dissociation of adsorbed CH3CHCH3 into adsorbed CH3CCH3 and H on the N/Ti-terminated TiN(100) surface
functional: optB88-vdW//rev-vdW-DF2
remark: the same calculation in rev-vdW-DF2 missed its lab check
forward barrier Ea,fwd, referenced to the adsorbed reactant: 1.75 eV

C-O bond scission in adsorbed CO to give C* + O* on Co/Si-terminated CoSi(100)
functional: rev-vdW-DF2
remark: this method missed its lab check
forward barrier Ea,fwd, referenced to the adsorbed reactant: 2.74 eV
Ea,app (from the gas-phase reactant): 0.65 eV

HCO* → CH* + O* on the Al-terminated θ-CuAl2(001) surface
functional: RPBE//rev-vdW-DF2
forward barrier Ea,fwd, referenced to the adsorbed reactant: 0.68 eV

Al(CH3)(a) → Al(a) + CH3(a) on the (111) face of Al3Sc exposing both Al and Sc
functional: optB88-vdW//rev-vdW-DF2
remark: the same calculation in rev-vdW-DF2 missed its lab check; a stray imaginary mode, so a lower structure may lie near
forward barrier Ea,fwd, referenced to the adsorbed reactant: 1.19 eV

TaF4* + NH2* formation from Ta(NH2)F4* on the (10-11) plane of ε-TaN with a terminating N layer
functional: optB88-vdW//rev-vdW-DF2
remark: the same calculation in rev-vdW-DF2 missed its lab check; an earlier saddle may be higher
forward barrier Ea,fwd, referenced to the adsorbed reactant: 0.58 eV

the reaction CH3N* → CH2N* + H* on Ru(0001)
functional: RPBE//rev-vdW-DF2
forward barrier Ea,fwd, referenced to the adsorbed reactant: 0.83 eV

dissociation of adsorbed HfHCl into adsorbed HfCl and H on the Hf/N-terminated HfN(100) surface
functional: rev-vdW-DF2
remark: this method missed its lab check
forward barrier Ea,fwd, referenced to the adsorbed reactant: 1.41 eV

surface reaction H2O_ads → OH_ads + H_ads on single-crystal Ir(211)
functional: rev-vdW-DF2
remark: this method missed its lab check
forward barrier Ea,fwd, referenced to the adsorbed reactant: 0.62 eV
Ea,app (from the gas-phase reactant): -0.11 eV

reaction Ti(cyclo[CCHCHCHCH])(N(CH3)2)3* → Ti(N(CH3)2)3* + cyclo[CCHCHCHCH]* on Si-terminated C54-TiSi2(111)
functional: optB88-vdW//rev-vdW-DF2
remark: the same calculation in rev-vdW-DF2 missed its lab check; the surface itself rearranges; DFT didn't follow the whole path
forward barrier Ea,fwd, referenced to the adsorbed reactant: 0.77 eV

SiH3F(ads) → SiH2F(ads) + H(ads) on Si-terminated IrSi(011) (axes b < a < c)
functional: RPBE//rev-vdW-DF2
remark: it probably has a faster way to split; DFT didn't follow the whole path; the saddle is mainly another motion than the bond's breaking; the reactant is unbound in this method, so this means little
forward barrier Ea,fwd, referenced to the adsorbed reactant: 0.02 eV

splitting of surface-bound MoOCl3 into surface-bound MoOCl2 and one chlorine adatom on the (001) face of beta-Mo2N terminated by molybdenum and nitrogen
functional: optB88-vdW//rev-vdW-DF2
remark: the same calculation in rev-vdW-DF2 missed its lab check; it probably has a faster way to split
forward barrier Ea,fwd, referenced to the adsorbed reactant: 0.39 eV
Ea,app (from the gas-phase reactant): -5.26 eV

SiHCH3* dissociation to SiCH3* + H* at the (110) surface of molybdenum
functional: optB88-vdW//rev-vdW-DF2
remark: the same calculation in rev-vdW-DF2 missed its lab check; the saddle is mainly another motion than the bond's breaking
forward barrier Ea,fwd, referenced to the adsorbed reactant: 0.24 eV